Computed values

* Cu-Ni-Sn compound CuNi3Sn2, (001)-oriented film, about 13 Å thick ({001} on the underlying tetragonal axes), with Al for the outermost Sn: DFT-PBE calculated band gap Eg 0.00 eV
* TiSnSi8C10 (#160): DFT-PBEsol mean atomic volume 11.1 Å³ per atom
* Na4BaS2I2 (#123), Te_I (4-fold site), 25% Te: SCAN total spin magnetic moment of the cell 0.999 μ_B, maximum local spin moment 0.254 μ_B
* ZrSi2 (C2/c), Y substituting for Zr, 1 in 10: PW91 density of states N(E) averaged over approximately EF ± 0.4 eV 0.221 states/eV per atom
* hafnium zirconium titanium nitride HfZrTiN3 (#156): SevenNet-0 (machine-learned potential) Voigt–Reuss–Hill shear modulus 106.7 GPa, E_Hill 282.8 GPa, elastic stiffness coefficient c11 410.9 GPa, elastic stiffness coefficient c12 195.3 GPa, elastic stiffness coefficient c13 217.9 GPa, elastic stiffness coefficient c33 347.7 GPa
* nickel ruthenium silicide Ni3RuSi8 (#221): DFT-r2SCAN (remark: doubtful: it includes the strain energy of another functional's geometry) formation energy from the elements -0.37 eV/atom
* titanium niobium nitride Ti3NbN4 (#123): DFT-PBE density of states N(E) averaged over approximately EF ± 0.2 eV 0.428 states/eV per atom
* Pd4S (P-421c), (100) surface, 10.4 Å film: DFT-PBE work function φ 4.78 eV
* lithium thallium telluride Li3TlTe3 (#221): DFT-r2SCAN cell length a 5.998 angstrom
* akimotoite (MgSiO3) (R-3), (0001) surface, 9.2 Å film: PBE0@PBE IP 6.86 eV
* nickel chromium selenide NiCr2Se4 (#227): DFT-PBE (remark: doubtful) net magnetic moment μ 0.63 μ_B/atom
* Al4AsP3 (#215), neutral Al_P, 32-atom cell, from the pure elements: DFT-r2SCAN (remark: doubtful: it includes the strain energy of another functional's geometry) energy of formation 4.52 eV